Calculations on ZrMnPt2 (space group P4/mmm) with SCAN+rVV10 yield a density of states within about 0.2 eV of the Fermi level of 0.531 states/eV per atom, a mean Fermi velocity of 3.895 10⁵ m/s, a spin polarisation near the Fermi level of -78.93 % and a largest spin moment on one atom of 3.404 μB.

Calculations on tetragonal Co₄NiRh₃ (space group P4mm) (-0.75% uniaxial strain along [110]) with DFT-PBEsol yield a density of states within about 0.2 eV of the Fermi level of 1.440 states/eV per atom, a spin polarisation near the Fermi level of -22.16 %, a largest spin moment on one atom of 1.660 μB, an energy relative to the unstrained cell of 0.510 meV/atom and a uniaxial stress, positive in tension of -1.790 GPa.

Calculations on MgZnSe2 (space group R3m) (+2.4% biaxial strain in the (10-10) plane, other dimensions held) with DFT (LDA) yield a mean electron mass of 0.12 electron masses.

With DFT-PBEsol, we obtain for rhombohedral Ba₂ClKO₆ (space group R-3m) a transverse speed of sound in a polycrystal of 2.859 km/s and an elastic Debye temperature of 396.1 K.